Within r2SCAN, the Ga_Ge defect in β-germanium nitride (1/12 substitution) is found to have a net spin moment of the cell of 1 μB and a largest spin moment on one atom of 0.235 μB. Within PBE, an AlBN2(11-20) slab (space group P3m1) (slab thickness = 10.0 Å) (remark: doubtful: it includes the strain energy of another functional's geometry) is found to have a surface energy of 0.90 J/m².